Computed values

| Compound | System | Method | Remark | Result |
|---|---|---|---|---|
| initially bare InP(110), after adsorbing 20.4 F per nm² | 1.47 nm² cell | r²SCAN+rVV10 | a rebuilt layer, which a real surface needn't reach; from a provisional projection | mean ICOHP in the starting surface of the phosphorus–indium back bonds that remain intact, surface P subsequently bonded to 4 added F -5.07 eV; average P-In back-bond ICOHP after surface modification (unbroken bonds, surface P with 4 added F) -3.98 eV |
| H/In₂O₃(111) (bixbyite, 10.1 atoms nm⁻² adsorbed on the clean surface) | surface unit cell of 1.78 nm² | r²SCAN+rVV10 | a rebuilt layer, which a real surface needn't reach; electrons probably enter the slab's conduction band, so it's sensitive to the cell and method; from a provisional projection | mean ICOHP in the starting surface of the oxygen–indium back bonds that remain intact, surface O subsequently bonded to 1 added H -3.75 eV; average O-In back-bond ICOHP after surface modification (unbroken bonds, surface O with 1 added H) -2.99 eV |